Simulation summary

La3AgSiS7 (P63), P substituting for S (site 1 of 3), 3.57% P; PBEsol; cell spin magnetic moment: 1 Bohr magnetons; highest spin moment of any atom: 0.469 Bohr magnetons
parascandolaite (KMgF3), bismuth-for-magnesium substitution, 25% Bi substitution; HSE06@PBE; cell spin magnetic moment: 1 Bohr magnetons; highest spin moment of any atom: 0.293 Bohr magnetons